First-principles data

DFT-r2SCAN run on molybdenum hemicarbide (space group Pbcn), N at a vacancy trap on the Mo sublattice (remark: not checked against measurements; the lowest interstitial has a host atom off its site, which may take a high barrier to reach; in the undisturbed crystal it would dissolve less, bind to vacancies more strongly and perhaps move faster) finished: log10 of the vacancy-to-host-atom ratio at which half of the nitrogen is trapped at 100 °C = -13.7, log10 of the vacancy-to-host-atom ratio at which half of the nitrogen is trapped at 400 °C = -7.6, log10 of the vacancy-to-host-atom ratio at which half of the nitrogen is trapped at 800 °C = -4.8
r2SCAN+rVV10 on rescaled r2SCAN geometries run on niobium(IV) carbide (space group Fm-3m), N at a vacancy trap on the Nb sublattice (remark: not checked against measurements) finished: log10 of the vacancy-to-host-atom ratio at which half of the nitrogen is trapped at 100 °C = -51.6, log10 of the vacancy-to-host-atom ratio at which half of the nitrogen is trapped at 400 °C = -28.7, log10 of the vacancy-to-host-atom ratio at which half of the nitrogen is trapped at 800 °C = -18.1